{"compound": "amorphous InGaZnO4 with a low mass density of 5.24 g cm⁻³", "system": "In atom (neighbours O at 2.08, 2.09, 2.16 and 2.16 Å; H at 1.87 Å; nearest metal Ga at 3.17 Å; 1.87 Å from the defect) at an O vacancy holding one H (charge +1; as H on metal; the missing O was bonded to 2 In and 1 Ga; nearest metals In at 2.0 Å, Ga at 2.0 Å, In at 2.1 Å, Ga at 3.0 Å and In at 3.5 Å)", "method": "HSE06 ΔSCF on r2SCAN geometries", "remark": "not checked against measurements; a learned potential made the glass; without the cell's charged background, about 0.2 eV higher per unit of positive charge", "In 3d BE shift vs. mean In BE of the defect-free film [eV]": 0.14}